formula & symmetry & theory & remark & enthalpy of mixing ΔH_mix from the Pm3̄m end members Ba₃PbO and Ca₃PbO [meV/atom] \\
\hline
Ba2CaPbO & P4/mmm & DFT-PBEsol & doubtful: it includes the strain energy of another functional's geometry & 64.30 \\